With LDA on r2SCAN+rVV10 geometries, we obtain for a freestanding Hf0.5Zr0.5O2 membrane with (-111) faces and 6 cation layers, derived from the monoclinic P21/c polymorph (alternating Hf and Zr planes, bare slab, 2 Dy replacing Hf plus 1 O vacancy per 44 Å² in-plane cell, dopants one cation layer below the surface) (remark: not checked against measurements; includes a move of the O vacancy to the surface) an energy of solution per Dy ion, bixbyite Dy2O3 taken up, monoclinic HfO2 given off of 0.031 eV per Dy and a change in vacuum-level discontinuity on dopant incorporation (surface near the dopants minus remote surface) of -0.37 eV.